Formula & Space group & Theory & Nearest neighbours (Fe–As) [Å] & Nearest neighbours (Co–As) [Å] \\
\hline
FeCoAs4 & P2/m & r2SCAN meta-GGA & 2.34 & 2.38 \\